Simulation summary

* SnVW2S8 [#44], neutral antisite vanadium on the W sublattice, 24-atom cell: HSE06 net μ_spin per cell 3.272 μ_B, largest atomic spin magnetic moment 1.444 μ_B
* Sc10Sb3Te3 [P-62m], Bi substituting for Sc (next to 3 Sb, 2 Sc and 3 Te), 1 in 20: r2SCAN+SOC mean density of states in a window of roughly ±0.4 eV centred on EF 0.759 states/eV per atom
* WMo9 [P4/mmm], (110) surface, 6.6 Å film: PBEsol WF 4.8 eV
* AuPt3Sr2Si4 [#115], neutral point defect V_{Si} (site 2 of 3), 40-atom cell: HISS mean density of states in a window of roughly ±0.4 eV centred on EF 0.361 states/eV per atom
* HgCdMg2Se4 [#156], point defect Li_{Cd}, 1 in 4: WC (remark: doubtful) net μ_spin per cell 0.488 μ_B, largest atomic spin magnetic moment 0.061 μ_B
* Rb3KAu2Sb2 [Pm]: DD-r2SCANH computed maximum bandgap in the neighbourhood of the Fermi energy 2.011 eV, computed gap between the highest occupied and lowest unoccupied levels 2.011 eV
* SnIn3Au10Co2 [#8]: r2SCAN (remark: doubtful) V/N 18 Å3/atom
* AlGa3In2Sb6 [#115]: PBEsol c33 71.10 GPa, c44 32.20 GPa, isotropic Poisson ratio (VRH) 0.276, empirically predicted hardness HV 3.793 GPa
* InGa3 [I4/mmm], (100) surface, 8.1 Å film: PBEsol (remark: doubtful) mean density of states in a window of roughly ±0.2 eV centred on EF 0.402 states/eV per atom
* Au5Ba4Ge3 [#8], neutral point defect V_{Ba} (next to 6 Au, 1 Ba and 6 Ge), 36-atom cell: r2SCAN mean density of states in a window of roughly ±0.4 eV centred on EF 0.388 states/eV per atom
* Co3Rh [#194]: BEEF-vdW mean density of states in a window of roughly ±0.4 eV centred on EF 1.089 states/eV per atom, spin polarization near the Fermi level -37.35 %, largest atomic spin magnetic moment 1.776 μ_B
* Ga2Al2AsSb3 [P-4m2], In substituting for Ga, 1 in 8: r2SCAN+D3(BJ)+SOC (remark: doubtful: it includes the strain energy of another functional's geometry) energy of substitution 0.0 eV
* PdSrGe3 [#107]: TM mean density of states in a window of roughly ±0.4 eV centred on EF 0.334 states/eV per atom
* Hf4NO [#2], neutral point defect B_{i}, 36-atom cell: BEEF-vdW mean density of states in a window of roughly ±0.4 eV centred on EF 0.452 states/eV per atom
* Al3GaSc2N6 [#156], point defect As_{N} (site 5 of 6), 1 in 24: HSE06 (remark: doubtful: it includes the strain energy of another functional's geometry) energy of substitution 6.2 eV
* In3AgP2Se2 [#115]: optB88-vdW computed gap between the highest occupied and lowest unoccupied levels 0.000 eV
* (100)-oriented MoNbO4 surface [#119], 6.0 Å film: PET-OMAD-S (machine-learned potential) γ_surf 1.3 J/m²
* Sc6P2Te3S [#2], point defect Se_{P}, 1 in 6: HSE06 mean density of states in a window of roughly ±0.4 eV centred on EF 0.344 states/eV per atom
* Ge2Si9C [Cm], P substituting for Si (site 3 of 5), 1 in 36: HSE06 computed maximum bandgap in the neighbourhood of the Fermi energy 0.982 eV, computed gap between the highest occupied and lowest unoccupied levels 0.000 eV
* Ca2TeCl2 [P-3m1]: vdW-DF3-opt2 c33 39.07 GPa, c44 31.62 GPa, isotropic Poisson ratio (VRH) 0.315, polycrystalline longitudinal sound velocity 4.268 km/s, isotropic aggregate VS 2.220 km/s, Debye temperature derived from elastic moduli 245.2 K
* CuCo4 [#87]: MEAM (force field) lowest optical-branch frequency at the BZ center (negative for an imaginary mode) 177.1 cm⁻¹
* (11-20)-oriented Al4CuAg2Ir surface [#156], 10.5 Å film: LDA (remark: doubtful: it includes the strain energy of another functional's geometry) γ_surf 1.6 J/m²
* Ti2NbSr3O9 [#164], point defect N_{O} (next to 2 Ti), 1 in 27: PBEsol mean density of states in a window of roughly ±0.4 eV centred on EF 0.164 states/eV per atom
* In2CuAgSe4 [#121]: HSEsol electron effective mass 0.06 m0